We ran DFT-r2SCAN on Fr3KCd2F9 [P-3m1, no. 164] and found that its ωp is 0.57 eV, its Fermi velocity vF (rms) is 0.92 ×10⁵ m/s, its resistivity–mean free path product (ρλ) is 155 ×10⁻¹⁶ Ω m², its minimum plasma frequency is 0.40 eV, its ħω_p (max) is 0.64 eV and its ρ0λ along the best axis is 132 ×10⁻¹⁶ Ω m².
We ran DFT-r2SCAN on MoPd5Pt2 [Pbam, no. 55] and found that its ωp is 3.44 eV, its Fermi velocity vF (rms) is 2.73 ×10⁵ m/s, its resistivity–mean free path product (ρλ) is 13.7 ×10⁻¹⁶ Ω m², its minimum plasma frequency is 2.82 eV, its ħω_p (max) is 4.07 eV and its ρ0λ along the best axis is 11.2 ×10⁻¹⁶ Ω m².
We ran DFT-r2SCAN on YSc2Au4Si4 [Immm, no. 71] and found that its incompressibility is 128 GPa.
When Y2Sc2CBr4Cl [C2/m] is calculated with r2SCAN+rVV10, the magnetisation μ0M is 0.020 T and the degree of spin polarisation at the Fermi energy is 11 %.